First-principles data

We ran SevenNet-l3i5 (machine-learned potential) on cubic MgZnGa4O8 (space group No. 216) and found that its volume per atom is 10.8 Å³/atom. We ran DFT-LDA on hexagonal CO2 (space group No. 194) and found that its calculated lowest direct band-gap energy E_dir is 4.796 eV. When rhombohedral Mg2SnSiO6 (space group No. 146) (+1.5% biaxial strain parallel to (0001)) is calculated with DFT (PBE), the εs is 11.9. When Cs2SnI6 double perovskite is calculated with HSE06@PBE, the calculated lowest direct band-gap energy E_dir is 0.965 eV.